Relaxed structures from a DFT study of these cases:
- an O vacancy with 2 N in place of 2 O beside it near the interface of amorphous Al2O3 on amorphous InGaZnO4
- an O vacancy near the interface of amorphous Al2O3 on amorphous InGaZnO4

They can include metastable forms and reference structures, such as a clean host or a free molecule. Learned potentials proposed many of the starting structures, and made any amorphous part.

A periodic cell (Al52Ga20In20O158Zn20), relaxed in r2SCAN:
270
Lattice="11 0 0 0 11 0 0 0 25.6374" pbc="T T T"
Ga 8.379 3.807 0.104
O 7.517 9.35 0.139
In 2.524 3.666 0.18
O 0.488 9.886 0.24
O 5.589 6.932 0.446
Zn 3.56 0.293 0.64
Zn 6.943 0.194 0.814
O 9.117 5.388 0.9
Ga 5.643 5.062 1.004
In 9.407 9.151 0.978
O 5.602 3.087 1.071
In 3.632 7.46 1.22
O 3.713 5.191 1.272
In 0.031 6.206 1.294
O 0.262 1.089 1.548
O 8.992 2.793 1.517
Zn 10.901 3.036 1.514
O 3.086 1.986 1.635
O 3.253 9.69 1.664
Zn 1.368 9.46 2.024
O 1.615 7.428 2.092
O 8.595 10.758 2.085
O 5.582 0.336 2.371
Ga 5.005 2.2 2.549
O 0.876 4.548 2.523
O 9.607 7.641 2.458
O 6.557 5.326 2.597
Zn 8.364 6.005 2.706
Ga 10.174 0.496 2.883
Zn 2.891 4.722 2.956
O 4.608 7.678 3.047
Zn 8.292 3.02 3.271
Ga 2.326 1.858 3.374
O 0.113 9.941 3.426
In 4.333 9.732 3.534
O 6.518 2.346 3.7
O 3.721 3.102 3.81
In 7.266 0.164 3.92
O 0.679 2.306 4.015
O 9.352 4.477 4.074
Zn 2.033 7.241 4.123
O 9.141 1.301 4.157
Ga 0.165 4.092 4.232
In 5.406 6.138 4.199
O 2.935 0.375 4.291
Ga 9.794 8.226 4.269
O 3.268 5.695 4.602
O 8.249 6.926 4.74
O 6.028 9.724 4.753
O 2.884 8.821 4.946
Zn 1.419 10.139 4.922
O 0.262 7.396 4.965
O 8.835 9.636 5.11
O 6.378 4.589 5.371
Ga 6.197 2.733 5.502
O 0.88 4.67 5.858
In 8.506 5.037 5.948
In 7.232 8.377 5.886
O 7.146 1.157 5.96
In 3.094 4.042 5.992
In 9.452 0.533 6.166
Zn 3.343 0.93 6.21
O 5.457 7.098 6.162
O 4.655 2.417 6.41
O 0.438 10.691 6.476
O 9.572 2.767 6.702
Zn 0.581 6.537 6.683
O 2.141 2.333 6.79
Zn 0.396 2.759 6.779
In 3.876 8.39 6.774
O 4.307 10.522 7.152
Zn 5.74 5.464 7.35
O 9.175 6.469 7.469
O 1.822 7.914 7.513
In 6.426 0.073 7.64
O 7.423 4.403 7.673
O 4.073 4.561 7.792
O 7 9.069 7.803
Ga 0.841 9.517 7.843
O 8.575 0.47 8.087
O 10.437 6.356 8.284
In 8.253 2.578 8.426
Ga 4.508 2.826 8.424
O 6.197 1.983 8.646
O 10.288 9.234 8.75
O 4.205 8.485 8.901
Zn 8.148 5.618 9.092
Ga 3.898 10.436 9.053
O 3.553 1.384 9.177
O 6.093 6.235 9.247
O 2.019 10.126 9.178
O 10.911 1.581 9.459
Zn 2.402 7.784 9.506
In 6.33 8.344 9.636
Zn 1.704 1.002 9.699
O 9.042 3.936 9.817
In 0.049 3.654 9.924
O 5.632 10.49 9.866
In 9.584 10.947 9.902
Ga 10.16 7.852 9.999
O 1.935 4.241 10.151
O 4.688 3.578 10.307
O 8.422 7.164 10.286
Ga 4.948 5.392 10.414
Zn 6.142 1.345 10.513
O 0.805 7.172 10.537
O 8.107 1.325 10.605
O 3.487 6.573 10.703
Ga 3.091 3.096 11.2
O 9.885 9.374 11.284
O 2.123 1.58 11.56
In 1.753 5.749 11.779
In 8.925 2.678 11.89
O 3.451 9.37 11.862
O 10.809 3.619 12.036
Zn 7.762 6.33 11.991
Ga 4.379 7.623 12.011
O 6.001 8.599 11.953
O 5.628 6.02 12.086
O 5.234 1.339 12.221
Zn 5.076 10.421 12.23
O 8.136 4.54 12.497
O 3.055 4.283 12.6
O 10.177 1.089 12.851
Ga 1.016 1.323 12.994
Ga 9.868 8.963 13.04
O 8.385 7.762 13.277
Ga 2.303 9.144 13.279
O 3.282 7.256 13.441
Zn 4.561 4.986 13.466
O 0.614 8.263 13.458
O 0.635 5.57 13.592
Ga 5.96 2.035 13.713
O 7.834 2.179 13.819
Al 10.979 3.972 13.756
Ga 6.775 8.499 13.759
O 1.598 10.807 13.871
O 6.309 10.247 14.048
O 5.938 3.821 14.129
Al 7.787 4.088 14.147
O 1.033 2.66 14.277
Al 0.685 6.937 14.643
O 9.552 9.898 14.586
In 9.38 1.002 14.824
O 9.536 3.885 14.832
O 3.132 9.204 15.046
O 7.504 5.591 15.105
O 5.796 7.645 15.213
Al 3.689 7.5 15.293
O 5.366 1.452 15.396
O 4.205 5.714 15.38
O 10.275 7.19 15.635
Al 1.991 10.438 15.61
O 2.03 6.736 15.71
Al 6.229 10.93 15.662
O 3.117 3.405 15.835
Al 5.883 5.722 15.901
Al 9.9 8.94 16.036
Al 1.436 2.54 16.053
Al 2.544 5.052 16.121
Al 8.708 6.478 16.078
O 7.876 0.266 16.228
O 2.268 1.002 16.271
O 10.591 1.881 16.42
Al 4.653 2.78 16.407
O 0.755 4.264 16.427
O 8.264 8.232 16.378
O 0.527 9.653 16.357
Al 9.913 3.591 16.668
O 5.786 4.117 16.841
O 5.579 9.762 16.802
Al 6.584 8.245 16.925
O 8.119 2.768 17.187
O 8.965 5.124 17.217
O 4.006 7.679 17.278
O 6.686 6.429 17.404
Al 7.354 4.27 17.631
O 2.782 10.159 17.672
Al 7.949 1.126 17.764
O 4.334 1.911 17.895
O 2.655 5.226 17.887
Al 4.246 9.311 17.856
Al 2.673 1.036 18.111
O 1.578 2.521 18.098
Al 1.038 9.556 18.068
Al 2.821 6.887 18.346
O 10.303 3.459 18.545
Al 1.173 4.305 18.468
O 10.236 9.046 18.543
O 1.427 7.917 18.551
O 6.542 0.508 18.657
O 9.368 0.776 18.746
Al 10.935 1.772 18.681
O 6.839 8.527 18.712
O 0.906 0.17 18.831
O 0.128 5.708 18.885
Al 7.256 6.809 19.145
O 7.524 4.68 19.341
Al 9.494 4.999 19.286
Al 10.741 7.396 19.267
Al 5.147 1.465 19.418
O 8.981 6.797 19.396
O 4.621 9.307 19.647
Al 9.518 10.254 19.627
Al 6.444 9.942 19.801
O 3.419 0.831 19.853
O 3.523 6.764 19.966
O 1.883 4.245 20.267
O 6.013 6.374 20.34
O 6.023 2.757 20.38
O 0.465 1.876 20.476
O 8.053 10.128 20.539
Al 1.016 0.162 20.703
Al 6.186 4.595 20.713
Al 4.898 7.721 20.815
O 2.119 9.72 20.795
O 5.636 0.299 20.891
Al 3.8 10.421 20.933
Al 2.998 5.424 20.981
O 0.187 7.407 20.985
O 9.769 4.668 21.065
O 10.49 10.317 21.052
Al 1.359 3.004 21.42
O 4.429 4.497 21.507
O 6.257 8.73 21.495
Al 6.582 1.623 21.702
Al 1.754 8.12 21.692
Al 0.186 5.727 21.832
O 1.963 6.27 22.13
O 3.648 8.243 22.062
Al 7.693 9.473 22.137
O 8.264 2.099 22.208
O 7.201 4.706 22.249
O 2.776 2.369 22.346
Al 8.791 3.859 22.314
O 1.047 0.41 22.522
O 0.655 4.018 22.636
O 3.919 10.867 22.741
Al 4.214 3.28 22.77
Al 10.669 10.185 22.814
O 9.164 8.949 22.986
O 5.652 2.281 23.054
O 7.117 10.934 23.116
Al 2.533 0.835 23.244
O 0.869 8.858 23.169
O 10.253 5.981 23.33
O 5.061 6.345 23.435
Al 6.604 5.641 23.654
Al 4.079 7.74 23.694
Al 5.38 10.663 23.749
Al 8.426 1.183 23.783
Al 9.396 7.378 23.857
O 9.296 3.678 24.058
O 9.99 0.38 24.152
Al 0.01 4.289 24.236
O 7.657 7.025 24.152
O 5.295 8.969 24.27
O 4.095 3.411 24.522
O 2.187 0.677 24.922
O 2.744 7.882 24.91
Al 1.068 8.499 24.853
Al 5.724 2.502 24.971
O 6.693 4.467 25.026
O 7.494 1.84 25.122
O 5.189 0.68 25.187
O 0.547 2.722 25.219
Al 6.546 8.054 25.162
O 10.443 7.718 25.293
Al 0.455 0.806 25.41
O 1.062 5.19 25.372
